Within a mean-field microkinetic model on optB88-vdW//rev-vdW-DF2 (worse than guessing on published processes), thermal AB-cycle ALD of Al₃Ti (A = Ti(CH₃)Cl₃, B = AlH(CH₃)₂) on Al-terminated Al₃Ti(110) (doses: 10 Pa for 2 s then 100 Pa for 10 s, with 5 s purges) (remark: this model missed its lab check; growth from the precursor alone may be false; the model has no sink for the precursor's carbon, so any that stays limits growth; saturation is unsure, as dense layers rebuild the surface; the cycles deposit an excess of the co-reactant's metal, off the film's composition, with solid Al4C3 favoured; the co-reactant alone keeps depositing its own metal) is found to have a net Ti growth per cycle (100 °C) of 2.6 atoms/nm².